Calculations on a Ga atom (bonded to 5 O; to 6 O without the defect; 2.39 Å from the defect) at interstitial H (charge -1; as a hydroxyl; nearest metals Zn at 2.3 Å, Ga at 2.3 Å, Ga at 2.4 Å, Ga at 2.7 Å and Ga at 3.0 Å) in amorphous GaZnO_x (Ga/Zn = 5/1) with r²SCAN (remark: not checked against measurements; a learned potential made the glass; metals trap two of the electrons; includes a lasting rearrangement of the glass; without the cell's charged background, about 0.2 eV higher per unit of positive charge; with the core hole its sign may differ) yield an initial-state Ga 1s binding-energy shift (relative to its element's mean in the defect-free film) of 0.44 eV and an initial-state Ga 1s binding-energy shift (relative to the same atom without the defect) of 0.39 eV.